First-principles data

Formula & Case & Functional & Remark & Impurity-induced excess boundary resistance (resistance × area) [fΩ m²] & RA [fΩ m²] & Electron reflection coefficient R (mean) [%] & Conductance per area from the Landauer formula [×10¹⁵ S/m²] \\
\hline
titanium substituted for nickel at the (011) twin boundary in MnP-structured NiSi & with 3.01 solute atoms per square nanometre & PBEsol + Landauer transport & the same calculation in r2SCAN missed its lab check on pure metals' clean boundaries; the functionals differ widely on the added resistance; may not be converged & -0.090 & 1.69 & 49.2 & 0.2902 \\
Mg substituting for Sc at the Σ5 (310)[001] symmetric tilt grain boundary in L12 Al3Sc & 1.89 solute atoms per nm² & r²SCAN + Landauer transport & this method missed its lab check on pure metals' clean boundaries; may not be converged & -0.060 & 1.73 & 50.0 & 0.2890 \\